First-principles data

| Compound | Symmetry | Case | Theory | Result |
|---|---|---|---|---|
| LaMn<sub>4</sub>Si<sub>4</sub>Y | P4/mmm, tetragonal | (001)-oriented surface | RPBE | E<sub>ad</sub> of H using RPBE -0.23 eV; E<sub>ad</sub> of N using RPBE -1.48 eV; RPBE adsorption energy difference E<sub>ads</sub>(H) − E<sub>ads</sub>(N) 1.258 eV |
| LaNi<sub>2</sub>Si | R-3m, rhombohedral | (0001)-oriented surface | RPBE | E<sub>ad</sub> of H using RPBE -0.79 eV; *OH adsorption energy ΔE from RPBE -2.17 eV; relative adsorption energy E<sub>ad</sub>(H) − E<sub>ad</sub>(OH) at the RPBE level 1.38 eV |
| HfZr3C2 | R-3m | (01-12) surface, slab: large | RPBE | E<sub>ad</sub> of H using RPBE -0.89 eV; *OH adsorption energy ΔE from RPBE -1.789 eV; relative adsorption energy E<sub>ad</sub>(H) − E<sub>ad</sub>(OH) at the RPBE level 0.90 eV |
| fcc Ag | - | (111)-oriented surface, slab: large | RPBE | E<sub>ad</sub> of H using RPBE 0.313 eV; *CO adsorption energy ΔE from RPBE 0.07 eV; relative adsorption energy E<sub>ad</sub>(H) − E<sub>ad</sub>(CO) at the RPBE level 0.25 eV |